formula & symmetry & case & functional & remark & result \\
\hline
HfZrO4 (hafnium zirconium oxide) & Pc, no. 7 & interstitial N atom, net spin moment: 1 μB for charge +4, 0 μB for charge +3, metastable defect configuration for charge +4 & HSE06 & one charge is never the lowest (negative U); such values missed their lab check & effective phonon frequency ħΩ for charge state +4 in the +4/+3 configuration coordinate diagram 26 meV; lattice relaxation energy in charge state +3, starting from the relaxed structure of charge state +4 1.26 eV; dimensionless Huang–Rhys coupling constant S for the defect relaxing in charge state +3 from its charge +4 geometry 37; effective phonon frequency ħΩ for charge state +3 in the +4/+3 configuration coordinate diagram 29 meV; emission bandwidth at 0 K for electron capture by a center of charge +4 0.53 eV \\
monoclinic ZrO2 & - & Ba incorporated on the Zr sublattice, net magnetization 1 μB (q = +1), 0 μB (q = 0) & DD-r²SCAN & the same atoms are lower as another defect; such values missed their lab check & effective phonon frequency ħΩ for charge state +1 in the +1/0 configuration coordinate diagram 37 meV; lattice relaxation energy in charge state 0, starting from the relaxed structure of charge state +1 1.46 eV; dimensionless Huang–Rhys coupling constant S for the defect relaxing in charge state 0 from its charge +1 geometry 33; effective phonon frequency ħΩ for charge state 0 in the +1/0 configuration coordinate diagram 40 meV; emission bandwidth at 0 K for electron capture by a center of charge +1 0.63 eV \\
InGaZnO4 (indium gallium zinc oxide) & P2/m, no. 10 & Zn–Sn complex (Zn_Ga–Sn_Ga), ordered cations, spin moment of 1 μB in the +1 charge state and 0 μB in the 0 charge state & HISS & such values missed their lab check & effective phonon frequency ħΩ for charge state +1 in the +1/0 configuration coordinate diagram 27 meV; lattice relaxation energy in charge state 0, starting from the relaxed structure of charge state +1 1.39 eV; dimensionless Huang–Rhys coupling constant S for the defect relaxing in charge state 0 from its charge +1 geometry 41; effective phonon frequency ħΩ for charge state 0 in the +1/0 configuration coordinate diagram 30 meV; emission bandwidth at 0 K for electron capture by a center of charge +1 0.53 eV \\
cubic GaAs & - & vacancy–Si complex (v_As–Si_As), net magnetization 1 μB (q = +1), 0 μB (q = 0) & r2SCAN & one charge is never the lowest (negative U); one vibration describes it poorly; one charge would lose its carrier to a band; such values missed their lab check & effective phonon frequency ħΩ for charge state +1 in the +1/0 configuration coordinate diagram 9 meV; dimensionless Huang–Rhys coupling constant S for the defect relaxing in charge state 0 from its charge +1 geometry 53; effective phonon frequency ħΩ for charge state 0 in the +1/0 configuration coordinate diagram 11 meV; emission bandwidth at 0 K for electron capture by a center of charge +1 0.13 eV \\